First-principles data

gaseous GeCl3(OSiH3), name: trichloro(siloxy)germane / binary-encounter-Bethe (BEB) theory on Hartree-Fock orbitals with an ωB97M-V threshold (remark: not checked against measurements) / total electron impact ionisation cross-section at 12 eV 0.0964 Å² / total electron impact ionisation cross-section at 15 eV 1.45 Å² / total electron impact ionisation cross-section at 20 eV 5.34 Å² / total electron impact ionisation cross-section at 30 eV 10.9 Å² / total electron impact ionisation cross-section at 50 eV 15.5 Å² / total electron impact ionisation cross-section at 70 eV 16.4 Å²
gaseous SnH3(SiH3), name: trihydrido(silyl)tin / binary-encounter-Bethe (BEB) theory on Hartree-Fock orbitals with an ωB97M-V threshold (remark: not checked against measurements) / total electron impact ionisation cross-section at 12 eV 0.385 Å² / total electron impact ionisation cross-section at 15 eV 1.96 Å² / total electron impact ionisation cross-section at 20 eV 4.58 Å² / total electron impact ionisation cross-section at 30 eV 7.88 Å² / total electron impact ionisation cross-section at 50 eV 9.67 Å² / total electron impact ionisation cross-section at 70 eV 9.57 Å²
gaseous CoF(OH), name: fluoro(hydroxo)cobalt / binary-encounter-Bethe (BEB) theory on Hartree-Fock orbitals with an ωB97M-V threshold (remark: not checked against measurements; its ionization threshold is unsure; Hartree-Fock's electronic state may differ from DFT's) / total electron impact ionisation cross-section at 12 eV 0.0987 Å² / total electron impact ionisation cross-section at 15 eV 0.389 Å² / total electron impact ionisation cross-section at 20 eV 1.30 Å² / total electron impact ionisation cross-section at 30 eV 2.97 Å² / total electron impact ionisation cross-section at 50 eV 4.71 Å² / total electron impact ionisation cross-section at 70 eV 5.43 Å²
gaseous IrF(CO), name: carbonylfluoroiridium / binary-encounter-Bethe (BEB) theory on Hartree-Fock orbitals with an ωB97M-V threshold (remark: not checked against measurements; Hartree-Fock's electronic state may differ from DFT's) / total electron impact ionisation cross-section at 12 eV 0.197 Å² / total electron impact ionisation cross-section at 15 eV 0.893 Å² / total electron impact ionisation cross-section at 20 eV 2.45 Å² / total electron impact ionisation cross-section at 30 eV 5.19 Å² / total electron impact ionisation cross-section at 50 eV 7.72 Å² / total electron impact ionisation cross-section at 70 eV 8.57 Å²
gaseous TaCl4(OtBu), name: (tert-butoxo)tetrachlorotantalum / binary-encounter-Bethe (BEB) theory on Hartree-Fock orbitals with an ωB97M-V threshold (remark: not checked against measurements; its ionization threshold is unsure; Hartree-Fock's electronic state may differ from DFT's) / total electron impact ionisation cross-section at 12 eV 0.182 Å² / total electron impact ionisation cross-section at 15 eV 2.10 Å² / total electron impact ionisation cross-section at 20 eV 8.16 Å² / total electron impact ionisation cross-section at 30 eV 17.0 Å² / total electron impact ionisation cross-section at 50 eV 24.6 Å² / total electron impact ionisation cross-section at 70 eV 26.4 Å²
gaseous Ge(SiCl3)Cl3, name: trichloro(trichlorosilyl)germane / binary-encounter-Bethe (BEB) theory on Hartree-Fock orbitals with an ωB97M-V threshold (remark: not checked against measurements) / total electron impact ionisation cross-section at 12 eV 0.177 Å² / total electron impact ionisation cross-section at 15 eV 1.80 Å² / total electron impact ionisation cross-section at 20 eV 7.24 Å² / total electron impact ionisation cross-section at 30 eV 14.9 Å² / total electron impact ionisation cross-section at 50 eV 21.1 Å² / total electron impact ionisation cross-section at 70 eV 22.3 Å²
gaseous TaH5, name: tantalum pentahydride / binary-encounter-Bethe (BEB) theory on Hartree-Fock orbitals with an ωB97M-V threshold (remark: not checked against measurements; Hartree-Fock's electronic state may differ from DFT's) / total electron impact ionisation cross-section at 12 eV 0.243 Å² / total electron impact ionisation cross-section at 15 eV 1.46 Å² / total electron impact ionisation cross-section at 20 eV 3.59 Å² / total electron impact ionisation cross-section at 30 eV 5.97 Å² / total electron impact ionisation cross-section at 50 eV 7.31 Å² / total electron impact ionisation cross-section at 70 eV 7.38 Å²
gaseous HOBr, name: hypobromous acid / binary-encounter-Bethe (BEB) theory on Hartree-Fock orbitals with an ωB97M-V threshold (remark: not checked against measurements) / total electron impact ionisation cross-section at 12 eV 0.201 Å² / total electron impact ionisation cross-section at 15 eV 0.883 Å² / total electron impact ionisation cross-section at 20 eV 2.10 Å² / total electron impact ionisation cross-section at 30 eV 3.84 Å² / total electron impact ionisation cross-section at 50 eV 5.29 Å² / total electron impact ionisation cross-section at 70 eV 5.62 Å²
gaseous SiH3(CH2SiMe3), name: (trimethylsilylmethyl)silane / binary-encounter-Bethe (BEB) theory on Hartree-Fock orbitals with an ωB97M-V threshold (remark: not checked against measurements) / total electron impact ionisation cross-section at 12 eV 0.334 Å² / total electron impact ionisation cross-section at 15 eV 2.02 Å² / total electron impact ionisation cross-section at 20 eV 6.59 Å² / total electron impact ionisation cross-section at 30 eV 13.0 Å² / total electron impact ionisation cross-section at 50 eV 17.9 Å² / total electron impact ionisation cross-section at 70 eV 18.7 Å²
gaseous P(O)H, name: hydridooxophosphorus / binary-encounter-Bethe (BEB) theory on Hartree-Fock orbitals with an ωB97M-V threshold (remark: not checked against measurements) / total electron impact ionisation cross-section at 12 eV 0.205 Å² / total electron impact ionisation cross-section at 15 eV 0.621 Å² / total electron impact ionisation cross-section at 20 eV 1.63 Å² / total electron impact ionisation cross-section at 30 eV 3.19 Å² / total electron impact ionisation cross-section at 50 eV 4.49 Å² / total electron impact ionisation cross-section at 70 eV 4.81 Å²
gaseous RhF2(NH2), name: amidodifluororhodium / binary-encounter-Bethe (BEB) theory on Hartree-Fock orbitals with an ωB97M-V threshold (remark: not checked against measurements; Hartree-Fock's electronic state may differ from DFT's; a ground state's spin is unsure) / total electron impact ionisation cross-section at 12 eV 0.0713 Å² / total electron impact ionisation cross-section at 15 eV 0.496 Å² / total electron impact ionisation cross-section at 20 eV 1.95 Å² / total electron impact ionisation cross-section at 30 eV 4.69 Å² / total electron impact ionisation cross-section at 50 eV 7.45 Å² / total electron impact ionisation cross-section at 70 eV 8.50 Å²
gaseous NCl, name: nitrogen monochloride / binary-encounter-Bethe (BEB) theory on Hartree-Fock orbitals with an ωB97M-V threshold (remark: not checked against measurements) / total electron impact ionisation cross-section at 12 eV 0.0845 Å² / total electron impact ionisation cross-section at 15 eV 0.443 Å² / total electron impact ionisation cross-section at 20 eV 1.39 Å² / total electron impact ionisation cross-section at 30 eV 2.87 Å² / total electron impact ionisation cross-section at 50 eV 4.18 Å² / total electron impact ionisation cross-section at 70 eV 4.52 Å²
gaseous TiCl3I, name: trichloroiodotitanium / binary-encounter-Bethe (BEB) theory on Hartree-Fock orbitals with an ωB97M-V threshold (remark: not checked against measurements; Hartree-Fock's electronic state may differ from DFT's) / total electron impact ionisation cross-section at 12 eV 0.767 Å² / total electron impact ionisation cross-section at 15 eV 2.59 Å² / total electron impact ionisation cross-section at 20 eV 6.96 Å² / total electron impact ionisation cross-section at 30 eV 12.2 Å² / total electron impact ionisation cross-section at 50 eV 16.1 Å² / total electron impact ionisation cross-section at 70 eV 16.6 Å²
gaseous ScOCl, name: chlorooxoscandium / binary-encounter-Bethe (BEB) theory on Hartree-Fock orbitals with an ωB97M-V threshold (remark: not checked against measurements; Hartree-Fock's electronic state may differ from DFT's) / total electron impact ionisation cross-section at 12 eV 0.239 Å² / total electron impact ionisation cross-section at 15 eV 1.61 Å² / total electron impact ionisation cross-section at 20 eV 3.67 Å² / total electron impact ionisation cross-section at 30 eV 6.11 Å² / total electron impact ionisation cross-section at 50 eV 8.06 Å² / total electron impact ionisation cross-section at 70 eV 8.54 Å²
gaseous AlMe(OMe)2, name: dimethoxo(methyl)aluminium / binary-encounter-Bethe (BEB) theory on Hartree-Fock orbitals with an ωB97M-V threshold (remark: not checked against measurements) / total electron impact ionisation cross-section at 12 eV 0.399 Å² / total electron impact ionisation cross-section at 15 eV 1.58 Å² / total electron impact ionisation cross-section at 20 eV 4.53 Å² / total electron impact ionisation cross-section at 30 eV 9.18 Å² / total electron impact ionisation cross-section at 50 eV 13.2 Å² / total electron impact ionisation cross-section at 70 eV 14.3 Å²
gaseous TeF3, name: tellurium trifluoride / binary-encounter-Bethe (BEB) theory on Hartree-Fock orbitals with an ωB97M-V threshold (remark: not checked against measurements) / total electron impact ionisation cross-section at 12 eV 0.0784 Å² / total electron impact ionisation cross-section at 15 eV 0.300 Å² / total electron impact ionisation cross-section at 20 eV 1.05 Å² / total electron impact ionisation cross-section at 30 eV 3.05 Å² / total electron impact ionisation cross-section at 50 eV 5.17 Å² / total electron impact ionisation cross-section at 70 eV 6.03 Å²
gaseous Sr(O2CH)2, name: bis(formato)strontium / binary-encounter-Bethe (BEB) theory on Hartree-Fock orbitals with an ωB97M-V threshold (remark: not checked against measurements) / total electron impact ionisation cross-section at 12 eV 0.215 Å² / total electron impact ionisation cross-section at 15 eV 1.17 Å² / total electron impact ionisation cross-section at 20 eV 3.19 Å² / total electron impact ionisation cross-section at 30 eV 6.80 Å² / total electron impact ionisation cross-section at 50 eV 10.3 Å² / total electron impact ionisation cross-section at 70 eV 11.4 Å²
gaseous CF3COOH, name: trifluoroacetic acid / binary-encounter-Bethe (BEB) theory on Hartree-Fock orbitals with an ωB97M-V threshold (remark: not checked against measurements) / total electron impact ionisation cross-section at 12 eV 0.00498 Å² / total electron impact ionisation cross-section at 15 eV 0.190 Å² / total electron impact ionisation cross-section at 20 eV 0.828 Å² / total electron impact ionisation cross-section at 30 eV 3.18 Å² / total electron impact ionisation cross-section at 50 eV 6.14 Å² / total electron impact ionisation cross-section at 70 eV 7.49 Å²
gaseous GaBr3(OMe2), name: tribromo(dimethyl ether)gallium / binary-encounter-Bethe (BEB) theory on Hartree-Fock orbitals with an ωB97M-V threshold (remark: not checked against measurements) / total electron impact ionisation cross-section at 12 eV 0.773 Å² / total electron impact ionisation cross-section at 15 eV 3.62 Å² / total electron impact ionisation cross-section at 20 eV 8.41 Å² / total electron impact ionisation cross-section at 30 eV 14.8 Å² / total electron impact ionisation cross-section at 50 eV 19.9 Å² / total electron impact ionisation cross-section at 70 eV 20.8 Å²
gaseous Ge2H6, name: digermane / binary-encounter-Bethe (BEB) theory on Hartree-Fock orbitals with an ωB97M-V threshold (remark: not checked against measurements) / total electron impact ionisation cross-section at 12 eV 0.333 Å² / total electron impact ionisation cross-section at 15 eV 1.77 Å² / total electron impact ionisation cross-section at 20 eV 4.27 Å² / total electron impact ionisation cross-section at 30 eV 7.44 Å² / total electron impact ionisation cross-section at 50 eV 9.25 Å² / total electron impact ionisation cross-section at 70 eV 9.20 Å²
gaseous ScCl2(OEt), name: dichloro(ethoxo)scandium / binary-encounter-Bethe (BEB) theory on Hartree-Fock orbitals with an ωB97M-V threshold (remark: not checked against measurements; Hartree-Fock's electronic state may differ from DFT's) / total electron impact ionisation cross-section at 12 eV 0.153 Å² / total electron impact ionisation cross-section at 15 eV 1.79 Å² / total electron impact ionisation cross-section at 20 eV 5.49 Å² / total electron impact ionisation cross-section at 30 eV 10.6 Å² / total electron impact ionisation cross-section at 50 eV 14.9 Å² / total electron impact ionisation cross-section at 70 eV 15.9 Å²
gaseous C2F5Br, name: bromopentafluoroethane / binary-encounter-Bethe (BEB) theory on Hartree-Fock orbitals with an ωB97M-V threshold (remark: not checked against measurements) / total electron impact ionisation cross-section at 12 eV 0.0688 Å² / total electron impact ionisation cross-section at 15 eV 0.759 Å² / total electron impact ionisation cross-section at 20 eV 2.00 Å² / total electron impact ionisation cross-section at 30 eV 5.03 Å² / total electron impact ionisation cross-section at 50 eV 8.54 Å² / total electron impact ionisation cross-section at 70 eV 9.96 Å²
gaseous Si(iBu)F3, name: trifluoro(isobutyl)silane / binary-encounter-Bethe (BEB) theory on Hartree-Fock orbitals with an ωB97M-V threshold (remark: not checked against measurements) / total electron impact ionisation cross-section at 12 eV 0.0450 Å² / total electron impact ionisation cross-section at 15 eV 0.635 Å² / total electron impact ionisation cross-section at 20 eV 3.01 Å² / total electron impact ionisation cross-section at 30 eV 7.92 Å² / total electron impact ionisation cross-section at 50 eV 12.7 Å² / total electron impact ionisation cross-section at 70 eV 14.3 Å²
gaseous CF3SH, name: trifluoromethanethiol / binary-encounter-Bethe (BEB) theory on Hartree-Fock orbitals with an ωB97M-V threshold (remark: not checked against measurements) / total electron impact ionisation cross-section at 12 eV 0.137 Å² / total electron impact ionisation cross-section at 15 eV 0.562 Å² / total electron impact ionisation cross-section at 20 eV 1.55 Å² / total electron impact ionisation cross-section at 30 eV 3.77 Å² / total electron impact ionisation cross-section at 50 eV 6.20 Å² / total electron impact ionisation cross-section at 70 eV 7.12 Å²
gaseous YCl3(NCMe), name: (acetonitrile)trichloroyttrium / binary-encounter-Bethe (BEB) theory on Hartree-Fock orbitals with an ωB97M-V threshold (remark: not checked against measurements; Hartree-Fock's electronic state may differ from DFT's) / total electron impact ionisation cross-section at 12 eV 0.309 Å² / total electron impact ionisation cross-section at 15 eV 3.00 Å² / total electron impact ionisation cross-section at 20 eV 7.41 Å² / total electron impact ionisation cross-section at 30 eV 13.3 Å² / total electron impact ionisation cross-section at 50 eV 18.1 Å² / total electron impact ionisation cross-section at 70 eV 19.1 Å²
gaseous AlMe(OH)2, name: dihydroxo(methyl)aluminium / binary-encounter-Bethe (BEB) theory on Hartree-Fock orbitals with an ωB97M-V threshold (remark: not checked against measurements) / total electron impact ionisation cross-section at 12 eV 0.113 Å² / total electron impact ionisation cross-section at 15 eV 0.677 Å² / total electron impact ionisation cross-section at 20 eV 2.61 Å² / total electron impact ionisation cross-section at 30 eV 5.54 Å² / total electron impact ionisation cross-section at 50 eV 8.12 Å² / total electron impact ionisation cross-section at 70 eV 8.84 Å²
gaseous GaCl3(NH3), name: amminetrichlorogallium / binary-encounter-Bethe (BEB) theory on Hartree-Fock orbitals with an ωB97M-V threshold (remark: not checked against measurements) / total electron impact ionisation cross-section at 12 eV 0.110 Å² / total electron impact ionisation cross-section at 15 eV 1.87 Å² / total electron impact ionisation cross-section at 20 eV 5.29 Å² / total electron impact ionisation cross-section at 30 eV 9.91 Å² / total electron impact ionisation cross-section at 50 eV 13.7 Å² / total electron impact ionisation cross-section at 70 eV 14.5 Å²
gaseous SeH(CF3), name: hydrido(trifluoromethyl)selenium / binary-encounter-Bethe (BEB) theory on Hartree-Fock orbitals with an ωB97M-V threshold (remark: not checked against measurements) / total electron impact ionisation cross-section at 12 eV 0.316 Å² / total electron impact ionisation cross-section at 15 eV 0.894 Å² / total electron impact ionisation cross-section at 20 eV 2.08 Å² / total electron impact ionisation cross-section at 30 eV 4.44 Å² / total electron impact ionisation cross-section at 50 eV 6.86 Å² / total electron impact ionisation cross-section at 70 eV 7.71 Å²
gaseous (CF3)2CO, name: hexafluoroacetone / binary-encounter-Bethe (BEB) theory on Hartree-Fock orbitals with an ωB97M-V threshold (remark: not checked against measurements) / total electron impact ionisation cross-section at 12 eV 0.00592 Å² / total electron impact ionisation cross-section at 15 eV 0.167 Å² / total electron impact ionisation cross-section at 20 eV 0.661 Å² / total electron impact ionisation cross-section at 30 eV 3.46 Å² / total electron impact ionisation cross-section at 50 eV 7.35 Å² / total electron impact ionisation cross-section at 70 eV 9.22 Å²
gaseous LaCl3(PH3), name: trichloro(phosphine)lanthanum / binary-encounter-Bethe (BEB) theory on Hartree-Fock orbitals with an ωB97M-V threshold (remark: not checked against measurements; Hartree-Fock's electronic state may differ from DFT's) / total electron impact ionisation cross-section at 12 eV 0.473 Å² / total electron impact ionisation cross-section at 15 eV 3.40 Å² / total electron impact ionisation cross-section at 20 eV 8.24 Å² / total electron impact ionisation cross-section at 30 eV 14.1 Å² / total electron impact ionisation cross-section at 50 eV 18.6 Å² / total electron impact ionisation cross-section at 70 eV 19.2 Å²
gaseous Mo(tBu)F5, name: (tert-butyl)pentafluoromolybdenum / binary-encounter-Bethe (BEB) theory on Hartree-Fock orbitals with an ωB97M-V threshold (remark: not checked against measurements; Hartree-Fock's electronic state may differ from DFT's) / total electron impact ionisation cross-section at 12 eV 0.154 Å² / total electron impact ionisation cross-section at 15 eV 0.497 Å² / total electron impact ionisation cross-section at 20 eV 2.71 Å² / total electron impact ionisation cross-section at 30 eV 8.31 Å² / total electron impact ionisation cross-section at 50 eV 14.2 Å² / total electron impact ionisation cross-section at 70 eV 16.4 Å²
gaseous SiS, name: silicon monosulfide / binary-encounter-Bethe (BEB) theory on Hartree-Fock orbitals with an ωB97M-V threshold (remark: not checked against measurements) / total electron impact ionisation cross-section at 12 eV 0.790 Å² / total electron impact ionisation cross-section at 15 eV 2.25 Å² / total electron impact ionisation cross-section at 20 eV 4.25 Å² / total electron impact ionisation cross-section at 30 eV 6.39 Å² / total electron impact ionisation cross-section at 50 eV 7.53 Å² / total electron impact ionisation cross-section at 70 eV 7.38 Å²